First-principles data

MgLa2O4 [I4/mmm], +2.25% shear strain between [110] and [001] by GGA-PBEsol -> mean distance to the nearest neighbour 2.119 Å, shortest distance from La to its first shell of neighbours 2.304 Å, longest distance from La to its first shell of neighbours 2.816 Å
Ti2HgCd [Fm-3m] by GGA-PBE -> volume 19 Å³/atom
TiSi3O8 [P3m1] by GGA-PBE (remark: doubtful) -> mean electron mass 4.18 m_e
Pb2TiHfO6 [Pmm2], -3% (001) biaxial strain by LDA -> energy relative to the unstrained cell 16.88 meV/atom, mean in-plane stress, positive in tension -6.025 GPa
ordered Ta0.5Nb0.5Ga3 [P4/mmm], +3% (001) biaxial strain by WC -> density of states within about 0.2 eV of the Fermi level 0.212 states/eV per atom
K2EuIn7 [Cmcm] by PBE+U -> volume 31 Å³/atom
InAlMgO4 [R3m] by GGA-PBE -> computed smallest direct gap 2.689 eV
Cr3MnP4O16 [Pm] by PBE+U -> volume 11 Å³/atom
Mg5Zn2O7 [R-3m], uniaxial strain ε = -1.5% along [11-20] by GGA-PBEsol -> mean electron mass 0.33 m_e
RuCo3Si4 [R3], +1% (0001) biaxial strain by GGA-PBE -> net moment 0.1 μB/atom
YInN2 [P4/mmm] by PET-MAD-S 1.6 (machine-learned potential) -> lowest optical phonon at the zone centre (negative if imaginary) 121.3 cm⁻¹
Zr3NbO8 [Pmmm] by GGA-PBE (remark: doubtful) -> density of states within about 0.4 eV of the Fermi level 0.329 states/eV per atom
Zr4AlN3 [P63/mmc] by SevenNet-l3i5 (machine-learned potential) -> lowest optical phonon at the zone centre (negative if imaginary) 34.64 cm⁻¹
Zr2VCN2 [P-3m1] by GGA-PBE (remark: doubtful) -> computed band gap 0.0 eV
HfZrTaN3 [P3m1] by SevenNet-l3i5 (machine-learned potential) -> lowest optical phonon at the zone centre (negative if imaginary) 78.68 cm⁻¹
AgCuAl2Se4 [I-4] by MACE-MPA-0+D3(BJ) (machine-learned potential) -> volume 23 Å³/atom